crystal, symmetry, case, theory, remark, electron band mass [m₀]
Cd4S3Se, R3m, -, DFT (PBE), -, 0.10
Mg2GeSiN4, Pc, under +4.5% shear between [100] and [010], DFT (LDA), -, 0.31
Mg5S4Se, R3m, -, DFT (PBEsol), -, 0.24
SrPbTi2O6, P4/mmm, biaxially strained by +2.4% in the (001) plane, DFT (r2SCAN), -, 0.71
cubic perovskite calcium titanium oxide, -, -, DFT (r2SCAN), -, 0.59
MgCdZn8O10, P3m1, +2% [1-100] uniaxial strain, DFT (PBEsol), doubtful: the gap is so narrow that the bands may be inverted, 0.15
Si2GeO6, C2, -1.5% uniaxial strain along [100], GLLB-SC, -, 0.60
Ge4SSe2Te, Pm, -, DFT (r2SCAN), -, 0.25
In4AlP5, R3m, -2% [0001] uniaxial strain, vdW-DF-cx, -, 0.09
SrAg4BaO4, C2, -, r2SCAN+rVV10, -, 0.98
SrSc2TiO6, Pmc2_1, -, DFT (r2SCAN), doubtful, 2.64
Ba2TiPbO6, Fm-3m, -, DFT (r2SCAN), -, 0.37
SrPbPI, R3m, -, GLLB-SC, doubtful, 0.37
WSSe, P-6m2, biaxially strained by -2% in the (0001) plane, LDA+SOC, -, 0.43
CdSn3O4, -, "2D sheet, uniaxial ΔL/L_0 = -1% along the in-plane direction orthogonal to a shortest lattice vector", DFT (PBEsol), doubtful, 2.53
MgZnSe2, P3m1, -, r2SCAN+D3(BJ), -, 0.16